antipolar orthorhombic (Pbca) HfO2 with Y on 6.25% of the cation sites and compensating vacancies on 1.56% of the O sites, stress-free, one quasi-random Hf30Y2O63 cell by r²SCAN (remark: not checked against measurements) => energy relative to the polar Pca21 phase -11.8 meV per formula unit
antipolar o-HfO2 (Pbca) doped with 3.12 cat.% Al and with F on 1.56% of the anion sites, unstressed, disorder represented by a single Hf31AlO63F quasirandom cell by HSE06 on r²SCAN+rVV10 geometries (remark: not checked against measurements) => energy relative to the polar Pca21 phase -2.2 meV per formula unit
tetragonal HfO2 in P42/nmc with non-compensating O vacancies at 6.25% of the O sites, no external stress, supercell composition Hf32O60 by r²SCAN (remark: the same calculation in r2SCAN+rVV10 missed its lab check; the tetragonal cell is distorted, and is tetragonal only on average) => energy relative to the polar Pca21 phase 59.8 meV per formula unit
cobalt-doped tetragonal Hf0.5Zr0.5O2 (space group P42/nmc) with Co on 9.38% of its cation sites and compensating vacancies on 4.69% of its O sites, unstressed, disorder represented by a single Zr15Hf14Co3O61 quasirandom cell by GGA-PBEsol (remark: the same calculation in r2SCAN+rVV10 missed its lab check) => energy relative to the polar Pca21 phase -27.8 meV per formula unit
P42/nmc tetragonal ZrO2:(Y,F), Y on 12.5% of cation sites, F on 6.25% of anion sites, unstressed, disorder represented by a single Zr28Y4O60F4 quasirandom cell by r²SCAN+rVV10 (remark: this method missed its lab check) => energy relative to the polar Pca21 phase 9.9 meV per formula unit
tetragonal (P42/nmc) HfO2 co-doped with 3.12 at.% In and 3.12 at.% Ta (cation basis), unstressed, disorder represented by a single Hf30InTaO64 quasirandom cell by LDA (remark: the same calculation in r2SCAN+rVV10 missed its lab check) => energy relative to the polar Pca21 phase 67.6 meV per formula unit
antipolar orthorhombic (Pbca) ZrO2 with Si on 6.25% of the cation sites, with the dopants filling adjacent cation planes in turn, normal to the polar phase's c axis, stress-free, Zr30Si2O64 cell by r²SCAN (remark: not checked against measurements) => energy relative to the polar Pca21 phase 1.9 meV per formula unit
Gd-doped antipolar orthorhombic Pbca ZrO2 with 12.5% Gd on the cation sites and 3.12% charge-compensating O vacancies on the O sites, unstressed, disorder represented by a single Zr28Gd4O62 quasirandom cell by GGA-PBEsol (remark: not checked against measurements; a more distorted form of the stress-free polar phase is lower) => energy relative to the polar Pca21 phase -12.8 meV per formula unit
monoclinic (P21/c) HfO2 with La on 12.5% of the cation sites and Mo on 6.25% of the cation sites, stress-free, one quasi-random Hf26La4Mo2O64 cell by GGA-PBEsol (remark: not checked against measurements; the monoclinic phase is strongly distorted) => energy relative to the polar Pca21 phase -29.1 meV per formula unit
nonpolar orthorhombic Pbcn Hf0.5Zr0.5O2 co-doped with 3.12% Al on the cation sublattice and 1.56% F on the anion sublattice, unstressed, disorder represented by a single Zr16Hf15AlO63F quasirandom cell by r²SCAN+rVV10 (remark: not checked against measurements) => energy relative to the polar Pca21 phase 75.9 meV per formula unit
HfO2 (Pbcn, SG 60) with lead at 9.38% of cation sites, charge neutrality being kept by oxygen vacancies at 4.69% of oxygen sites, unstressed, disorder represented by a single Hf29Pb3O61 quasirandom cell by GGA-PBEsol (remark: not checked against measurements) => energy relative to the polar Pca21 phase 68.6 meV per formula unit
Hf0.5Zr0.5O2, antipolar o-phase (Pbca), Ca on 3.12% of cation sites, 1.56% of O sites vacant for charge compensation and another 1.56% of O sites vacant without compensation, unstressed, disorder represented by a single Zr16Hf15CaO62 quasirandom cell by r²SCAN+rVV10 (remark: not checked against measurements) => energy relative to the polar Pca21 phase -13.0 meV per formula unit